First-principles data

crystal	space group	case	method	result
cubic SnC$_7$	P$\bar{4}$3m	-	LDA	lowest optical phonon at the zone centre (negative if imaginary) 311.3 cm⁻¹
rhombohedral LiAgCl$_2$	R$\bar{3}$m	-	SevenNet-l3i5 (machine-learned potential)	lowest optical phonon at the zone centre (negative if imaginary) 65.07 cm⁻¹
tetragonal CdMg$_4$O$_5$	I$\bar{4}$m2	-	PET-OMat-S (machine-learned potential)	lowest optical phonon at the zone centre (negative if imaginary) 77.29 cm⁻¹
cubic Tl$_3$VSe$_4$	I$\bar{4}$3m	-	PBE	lowest optical phonon at the zone centre (negative if imaginary) 29.86 cm⁻¹; mean electronic relative permittivity 8.662; long-wavelength refractive index (mean over directions) 2.943; birefringence (extraordinary less ordinary index) 0.000
tetragonal Ca$_2$ZrTiO$_4$S$_2$	I4mm	-	MACE-MPA-0 (machine-learned potential)	lowest optical phonon at the zone centre (negative if imaginary) 136.6 cm⁻¹
2H-SiC	P63mc	-0.5% uniaxial strain along [0001]	PBEsol	lowest optical phonon at the zone centre (negative if imaginary) 253.1 cm⁻¹
trigonal Ge$_2$SSe$_3$	P3m1	-	PBE+D3(BJ)	lowest optical phonon at the zone centre (negative if imaginary) 27.28 cm⁻¹
trigonal SnSi$_3$	P3m1	-	r²SCAN	lowest optical phonon at the zone centre (negative if imaginary) 74.57 cm⁻¹
CdCl2-type NiCl$_2$	-	+2% biaxial strain in the (0001) plane	LDA	lowest optical phonon at the zone centre (negative if imaginary) 183.9 cm⁻¹
tetragonal InGaSe$_2$	P4/mmm	-	r²SCAN	lowest optical phonon at the zone centre (negative if imaginary) 53.46 cm⁻¹
Ag5InAsO6	P312	-	SevenNet-0 (machine-learned potential)	lowest optical phonon at the zone centre (negative if imaginary) 11.14 cm⁻¹
orthorhombic InGa$_2$As$_3$	Imm2	+0.5% biaxial strain in the (010) plane	GFN1-xTB (tight binding)	lowest optical phonon at the zone centre (negative if imaginary) 38.73 cm⁻¹